When a surface Hf atom (bonded to 5 O, and to O of the adsorbate; 1.4 Å below the adsorbate-free surface's top heavy atom) beside reacted W(CO)6 (turned into C6H2NO6W (with NH2 from the slab, on Hf)) on aminated (001)-oriented monoclinic HfO$_2$ with surface densities of 3.8 nm⁻² for bridging NH$_2$ and 3.8 nm⁻² for bridging OH (coverage = 0.95/nm2) is calculated with r2SCAN ΔSCF on r2SCAN+rVV10 geometries (remark: its lab check passed, but had no case like this; the surface is metastable, as it has a lower form; other products may be lower; less sure for a transition metal in a compound), the Hf 4f7/2 chemical shift referenced to the substrate's own Hf 4f7/2 line is -0.07 eV, the initial-state contribution to the substrate-referenced hafnium 4f7/2 binding-energy shift is -0.18 eV and the final-state term of ΔE$_B$(Hf 4f7/2) relative to the substrate peak is 0.11 eV.